First-principles data

| Compound | Functional | Result |
|---|---|---|
| CuI–40% CuBr solid solution with 10^18.5 cm⁻³ Li doping, grown at 275 °C (anion share 1) | HSE (33% exact exchange) defect energies in mass action | base-10 logarithm of the compensating charge per cubic centimeter 12.44 |
| crystal of GaAs grown at anion share 0.3 and a temperature of 550 °C, with beryllium doping of 10^19.5 per cm³ | r2SCAN | decimal logarithm of the hole number density per cubic centimetre 19.50; dopant supersaturation -0.128 eV |